glassy InGaZnO4, O atom (bonded to 3 In and 1 Ga; 3.21 Å from the defect) at interstitial H (charge -1; as H on metal; nearest metals Zn at 1.7 Å, In at 1.9 Å, Zn at 2.6 Å, Zn at 3.4 Å and Ga at 3.4 Å) by DFT-r2SCAN (remark: not checked against measurements; a learned potential made the glass; usually not the lowest form at this charge; without the cell's charged background, about 0.2 eV higher per unit of positive charge; with the core hole its sign may differ) => initial-state O 1s core-level shift (CLS) from the mean O binding energy in the defect-free film 0.04 eV, change in the atom's initial-state O 1s binding energy on introducing the defect 0.05 eV